Simulation summary

LDA gives trigonal Ga₂CS (P3m1) ((0001) plane strained biaxially by +3%) an energy relative to the unstrained cell of 23.15 meV/atom and a mean in-plane stress, positive in tension of 7.504 GPa.

GLLB-SC predicts that In2AlGaO6 (R3) (+2% biaxial strain in the (0001) plane) has a calculated band gap of 3.99 eV.